Simulation summary

[r2SCAN with HSE06 band edges] GaP (gallium phosphide), interstitial Cr (remark: a lower state may be missing; less sure for a partly filled d or f shell): (0/1+) charge transition level above the VBM = 2.00 eV, (0/1+) charge transition level below the CBM = 0.26 eV
[ωB97X-D3(BJ)] gaseous BHI2⁺, doublet, rearranged, cation of: diiodoborane: zero point energy (ZPE) = 0.352 eV
[HSE06-D3(BJ)//r2SCAN+rVV10] clean AlN(0001) slab with Al adatoms in 2×2 periodicity, reaction Al(CH3)3(g) → Al(CH3)2* + CH3* (dissociative adsorption; Al(CH3)2 goes to the Al rest atom and CH3 to the Al adatom) at an adatom and the nearest rest atom (bare Al and bare Al), periodic cell with a 1.00 nm² cross section (remark: not checked against measurements): ΔE_rxn (separated reactants → product) = -2.88 eV
[RPBE//rev-vdW-DF2] reaction Al(C2H5)2(Cp)* → Al(C2H5)2* + (Cp)* on Al-terminated γ-TiAl(110) (remark: no saddle was found on the path; a reactant or product has no intact minimum; further bonds break past the saddle): E_max of the proposed path vs. gas-phase reactant = 0.46 eV
[optB88-vdW//rev-vdW-DF2] the reaction NH* → H* + N* on Al/Ni-terminated NiAl(110) precovered with 10.7 O per nm², 0.94 nm² cell (remark: the same calculation in rev-vdW-DF2 missed its lab check on clean surfaces' barriers; the surface itself rearranges): transition-state energy relative to the separately adsorbed products = 1.11 eV, change in apparent activation energy relative to the clean surface, both measured from the gas phase = -0.47 eV
[HSE06-D3(BJ)//r2SCAN+rVV10] hydrogen-terminated silicon (111) with one Si-H bond per top-layer atom, etch step (*Si)3SiH + I(g) → (*Si)3Si• + HI(g) (I• taking H), periodic slab with a lateral area of 1.15 nm² (remark: this method missed its lab check on barriers; semilocal DFT tends to lower or remove radicals' barriers; the saddle may be that of another motion): forward barrier from the adsorbed state = 0.31 eV, effective barrier (largest energy rise from an earlier to a later state along the pathway, including desorption) = 0.58 eV
[LAK on r2SCAN geometries] a-GaZnO (Ga:Zn = 2:1), O atom (of a hydroxyl; neighbours Zn at 1.91 Å (which has 4 O), Zn at 1.95 Å (4 O), Zn at 2.07 Å (4 O); H at 1.017 Å; 1.02 Å from the defect) at interstitial H (charge +1; as a hydroxyl; nearest metals Zn at 2.2 Å, Zn at 2.4 Å, Zn at 2.5 Å, Ga at 2.7 Å and Zn at 2.9 Å) (remark: such values missed their lab check; a learned potential made the glass): ¹⁷O quadrupolar coupling constant C_Q = -3.66 MHz, η (EFG) = 0.38
[GGA-PBEsol] NbSi2 (niobium disilicide) (P6_222), O atoms dispersed at random in the lattice interstices, defect-to-lattice-site ratio 12.2:100: RMS atomic displacement from lattice sites = 0.24 Å, largest principal strain against the perfect crystal at equal volume (in any cell, uncertain by up to 2 points) = 0.6 %, mean coordination number (CN) of an interstitial with Si atoms = 2.1, mean coordination number (CN) of an interstitial with Nb atoms = 0.7
[HSE06 hybrid DFT] 4H-silicon carbide, interstitial H, 4H polytype, charge 0, spin 1/2, about C3v symmetry, nucleus: Si with 4 C at 1.88 to 1.90 Å, 3.65 Å from the atom with the most spin, mean of 3 alike (remark: this charge is never the stable one): spin density integrated over the atom's Voronoi cell = 0.005 electrons, N_s↑ − N_s↓ in the atom's PAW sphere = 0.001 electrons, N_p↑ − N_p↓ in the atom's PAW sphere = 0.001 electrons, N_d↑ − N_d↓ in the atom's PAW sphere = 0.001 electrons
[PBE0-D3(BJ)] gaseous AsMe2(iPr): shortest As-C distance, centre to ligand = 1.964 Å, r_max(As–C), central atom to ligand = 1.983 Å, IAO charge on the central As = 0.53 e, q_Bader(As), central atom = 0.87 e
[ωB97M-V//ωB97X-D3(BJ)] removal of one neutral oxygen atom from gaseous WO2Br⁻ to leave WOBr⁻ (remark: not checked against measurements; a ground state's spin is unsure): dissociation energy at 0 K = 7.61 eV
[r2SCAN + harmonic transition-state theory] TiSi2 (titanium disilicide) (Fddd), Br interstitial migration, in its stable configuration Br displaces one Si atom and occupies its site, shortest axis a, longest axis c, slowest diffusion, along [010] (remark: not checked against measurements; the small cell strains the saddle, raising its energy; most of the impurity would be trapped at vacancies, so a measured diffusivity would be lower): base-10 logarithm of the diffusivity D (m²/s) at 100 °C = -39.4, base-10 logarithm of the diffusivity D (m²/s) at 400 °C = -25.1, base-10 logarithm of the diffusivity D (m²/s) at 800 °C = -18.5, Arrhenius activation energy E_a of diffusion at 400 °C = 2.37 eV, log₁₀ of the diffusivity prefactor in m²/s at 400 °C = -7.4